crystal  space group  system  method  result  measured
galena (PbS)  -  -  DFT (PBE)  heat of formation -0.54 eV atom⁻¹  formation enthalpy -100 kJ/mol, or -0.518 eV/atom (298 K)
ordered RbCuCl$_{1.5}$Br$_{1.5}$  Cm  [100] axis strained uniaxially by -1%  DFT (PBEsol)  first-shell Cl bond distance (max.) 2.498 Å  -
Li$_{2}$RhAl  F$\bar{4}$3m  -  rev-vdW-DF2  heat of formation -0.40 eV atom⁻¹  -
ordered Ga$_{0.125}$Al$_{0.875}$  P4/mmm  -  DFT (PBEsol)  heat of formation 0.00 eV atom⁻¹  -
ordered Sn$_{0.125}$Ge$_{0.875}$S$_{0.125}$Se$_{0.875}$  Pm  -  rVV10  heat of formation -0.30 eV atom⁻¹  -
HfNbAlC  P$\bar{6}$m2  ordered P$\bar{6}$m2 structure with 33% unlike-atom pairs  r²SCAN+SOC  calculated bandgap energy 0.00 eV  -
ordered Sn$_{0.5}$Ge$_{0.5}$S$_{2}$  -  atomically thin sheet, uniaxial strain ε$_{yy}$ = -2%, y in-plane and ⊥ shortest lattice vector  MS2  E$_{vac}$ − E$_{CBM}$ 5.56 eV  -
ordered Sc$_{0.25}$Al$_{0.75}$N  P$\bar{4}$3m  -  DFT-LDA  density ρ 3.419 g/cc; average nearest-neighbor distance 1.914 Å; a-axis length 4.454 Å; avg. NN distance at the Sc site (4 neighbors) 2.028 Å  -
MoN  P6$_{3}$/mmc  [11$\bar{2}$0] axis strained uniaxially by +0.8%  DFT (PBE)  near-Fermi-level density of states (DOS, window half-width ≈ 0.2 eV) 0.386 states/eV per atom  -
Hf$_{2}$CoRu$_{3}$Si$_{4}$  C222  lattice fixed to that of Hf$_{2}$CoNi$_{3}$Si$_{4}$  DFT (PBE)  calculated bandgap energy 0.00 eV  -
WNbAlN$_{3}$  P$\bar{6}$2c  -  PET-OMAD-S (machine-learned potential)  incompressibility 287 GPa  -
ordered Mg$_{0.2}$Zn$_{0.8}$O  I$\bar{4}$m2  +1% (110) biaxial strain  MACE-MPA-0 (machine-learned potential)  strain energy E$_{s}$ 0.812 meV per atom; average in-plane stress (tensile positive) 1.036 GPa  -